Q: What does HISS+SOC give for HgGa4P4Se (11-20) (space group R3m) (film thickness 7.8 Å)?
A: The electron affinity (EA) is 3.80 eV.

Q: What does r²SCAN give for the (0001) surface of VCo2Ni (space group R-3m) (6.0 Å film) (remark: doubtful)?
A: The average DOS within approximately ±0.2 eV of the Fermi level is 0.817 states/eV per atom, the spin polarization near the Fermi level is -73.14 % and the max. atomic spin moment ms is 1.940 Bohr magnetons.